Simulation summary

The (10-14) surface of Mg6Ni13Rh3Si7 in R3m (no spin) was studied in DFT (r2SCAN), where its surface formation energy equals 1.81 J m⁻². half-Heusler HfRhAs was studied in hybrid DFT (HSE06), where its theoretical smallest valence-to-conduction band separation at the same k-point equals 1.03 eV and its theoretical band gap with SOC equals 1.02 eV. Within DFT (r2SCAN), CsY3Zr5N9 in P3m1 is found to have a net spin moment of 0.00 μB/atom. Within the study of doping limits (r²SCAN, against HSE06's band edges), Li2ZnGeS4 in Pc is found to have an n-type doping limit below the conduction band minimum of 1.33 eV, a p-type Fermi level limit above E_v of 0.92 eV and a larger of the n-type and p-type doping limits of 1.33 eV. FeIr4(120) surface in I4/m was studied in DFT (r2SCAN), where its surface formation energy equals 2.93 J m⁻². Within hybrid DFT (HSE06), NaSr4SnSe2S2 in P2/c is found to have a theoretical VBM–CBM gap of 1.90 eV. Within hybrid DFT (HSE06), Si4SeS7 in Cccm is found to have a theoretical smallest valence-to-conduction band separation at the same k-point of 3.26 eV and a theoretical band gap with SOC of 3.22 eV. A neutral Ca vacancy (V_Ca) in Sr2CaPtSbTe2 in P6_3/mmc was studied in DFT (r2SCAN), where its net magnetic moment of the vacancy supercell relative to the pristine supercell equals 0.00 μ_B.